Simulation summary

At the r2SCAN+rVV10 level, the etch step (*O)Si(OH)3 + HCOOH(g) → *OH + Si(OCHO)(OH)3(g) (HCOOH breaking the last Si-O back bond; once the site has reacted with 1 H2O) on α-quartz SiO2(0001) with 9.7 geminal silanols per nm² (1.44 nm² cell) shows a r(O–H) for the newly formed bond, product of 0.98 angstrom.